First-principles data

Ru (0001), bare, (1,3-cyclohexadiene)(methylcyclopentadienyl)iridium adsorbed, 1.01 nm² cell by transition-state theory on rev-vdW-DF2//r2SCAN+rVV10 (remark: this method missed its lab check on desorption; crowded by its periodic images; the adsorbed molecule has a nearly broken bond) => Arrhenius activation energy of molecular desorption at 250 °C 3.28 eV, log10 of the rate constant for non-dissociative desorption in s⁻¹ at 150 °C -19.5, log10 of the rate constant for non-dissociative desorption in s⁻¹ at 250 °C -12.0, log10 of the rate constant for non-dissociative desorption in s⁻¹ at 350 °C -6.9, log10 of the rate constant for non-dissociative desorption in s⁻¹ at 450 °C -3.3
bare TiN(100), MoCl5 adsorbed on a full inhibitor layer of 1,2-ethanedithiol (bound by ethanedithiol → C2H5S2* + ½ H2; 3.4 per nm²), less one molecule per cell,, 1.78 nm² cell by transition-state theory on optB88-vdW//r2SCAN+rVV10 (remark: not checked against measurements; the reference layer relaxed to a lower form; with estimated vibrations) => Arrhenius activation energy of molecular desorption at 400 °C 3.42 eV, log10 of the rate constant for non-dissociative desorption in s⁻¹ at 250 °C -13.7, log10 of the rate constant for non-dissociative desorption in s⁻¹ at 400 °C -6.3, log10 of the rate constant for non-dissociative desorption in s⁻¹ at 550 °C -1.7
amorphous HfO2 bearing 6.7 fluorine atoms per square nanometer, methoxo(methyl)bis(methylcyclopentadienyl)hafnium adsorbed, 1.19 nm² cell by transition-state theory on r2SCAN+rVV10 (remark: not checked against measurements; one patch of a glass that a learned potential made; the slab has a lower form) => Arrhenius activation energy of molecular desorption at 250 °C 1.87 eV, log10 of the pre-exponential factor for molecular desorption in s⁻¹ at 250 °C 20.6, log10 of the rate constant for non-dissociative desorption in s⁻¹ at 150 °C -1.7, log10 of the rate constant for non-dissociative desorption in s⁻¹ at 250 °C 2.6, log10 of the rate constant for non-dissociative desorption in s⁻¹ at 350 °C 5.4, log10 of the rate constant for non-dissociative desorption in s⁻¹ at 450 °C 7.5
Cu (111), bare, bis(ethylcyclopentadienyl)ruthenium adsorbed on a full inhibitor layer of 1,2-ethanedithiol (bound by ethanedithiol → C2H5S2* + ½ H2; 6.1 per nm²), less one molecule per cell,, 1.48 nm² cell by transition-state theory on rev-vdW-DF2//r2SCAN+rVV10 (remark: not checked against measurements; the reference layer relaxed to a lower form; with estimated vibrations) => Arrhenius activation energy of molecular desorption at 250 °C 0.64 eV, log10 of the rate constant for non-dissociative desorption in s⁻¹ at 150 °C 10.6, log10 of the rate constant for non-dissociative desorption in s⁻¹ at 250 °C 12.1, log10 of the rate constant for non-dissociative desorption in s⁻¹ at 350 °C 13.1
OH-terminated amorphous SiO2 (4.1 OH nm⁻²), Si(NCO)4 adsorbed on a full inhibitor layer of (dimethylamino)trimethylsilane (bound by SiMe3(NMe2) + H* → SiC3H9* + C2H7N; 2.8 per nm²), 1.45 nm² cell by transition-state theory on ωB97M-V//r2SCAN+rVV10 (remark: not checked against measurements; one patch of a glass that a learned potential made; the slab has a lower form; with estimated vibrations) => Arrhenius activation energy of molecular desorption at 250 °C 0.76 eV, log10 of the rate constant for non-dissociative desorption in s⁻¹ at 150 °C 8.7, log10 of the rate constant for non-dissociative desorption in s⁻¹ at 250 °C 10.5, log10 of the rate constant for non-dissociative desorption in s⁻¹ at 350 °C 11.6
W (110), bare, tetrakis(dimethylamido)hafnium adsorbed on a full inhibitor layer of aniline (bound by aniline → C6H6N* + ½ H2; 2.7 per nm²), 1.48 nm² cell by transition-state theory on optB88-vdW//r2SCAN+rVV10 (remark: not checked against measurements; with estimated vibrations) => Arrhenius activation energy of molecular desorption at 250 °C 1.00 eV, log10 of the rate constant for non-dissociative desorption in s⁻¹ at 150 °C 7.1, log10 of the rate constant for non-dissociative desorption in s⁻¹ at 250 °C 9.4, log10 of the rate constant for non-dissociative desorption in s⁻¹ at 350 °C 11.0
amorphous WO3 with 4.1 OH/nm² (model of the native oxide on W), MoO2Cl2 adsorbed on a full inhibitor layer of trimethoxy(propyl)silane (bound by Si(nPr)(OMe)3 + H* → SiC5H13O2* + CH4O; 2.0 per nm²), less one molecule per cell,, 1.46 nm² cell by transition-state theory on r2SCAN+rVV10 (remark: not checked against measurements; one patch of a glass that a learned potential made; with estimated vibrations) => Arrhenius activation energy of molecular desorption at 400 °C 0.86 eV, log10 of the pre-exponential factor for molecular desorption in s⁻¹ at 400 °C 17.9, log10 of the rate constant for non-dissociative desorption in s⁻¹ at 250 °C 9.6, log10 of the rate constant for non-dissociative desorption in s⁻¹ at 400 °C 11.4, log10 of the rate constant for non-dissociative desorption in s⁻¹ at 550 °C 12.6